{"compound": "anatase (titanium(IV) oxide)", "system": "with +0.75% equibiaxial strain applied parallel to (001)", "method": "HSEsol", "calculated widest DOS gap near the Fermi level E_F [eV]": 3.437, "calculated occupied-unoccupied gap [eV]": 3.437, "experiment": "unstrained TiO2 (anatase, I41/amd): band gap 3.2 eV (bulk)"}
{"compound": "ZrGe3O8", "space_group": "Pmmm", "system": "neutral vacancy on the O sublattice (V_O) (site 1 of 4), 36-atom simulation cell", "method": "PBE0@PBE", "calculated widest DOS gap near the Fermi level E_F [eV]": 3.027, "calculated occupied-unoccupied gap [eV]": 3.027}
{"compound": "MgZn5O6", "space_group": "Cm", "system": "neutral vacancy on the O sublattice (V_O) (site 3 of 6), 36-atom simulation cell", "method": "PBE0@PBE", "calculated widest DOS gap near the Fermi level E_F [eV]": 3.462, "calculated occupied-unoccupied gap [eV]": 3.462}
{"compound": "TiSiC2", "space_group": "R3m", "system": "neutral vacancy on the C sublattice (V_C) (next to 3 Si and 1 Ti), (0001) biaxial strain ε = -1% (indexed on the ordered crystal's axes), 64 atoms per cell", "method": "LAK", "calculated widest DOS gap near the Fermi level E_F [eV]": 1.334, "calculated occupied-unoccupied gap [eV]": 0.000}